Compound	Symmetry	Method	Result
SrAu3Be	P4mm, #99	isotropic Eliashberg theory in PBEsol	isotropic Eliashberg Tc 0.7 K
Ba(ClO2)2	Imm2, #44	r2SCAN, of the electrons alone, at long wavelengths	optical refractive index 1.657; n_max − n_min 0.270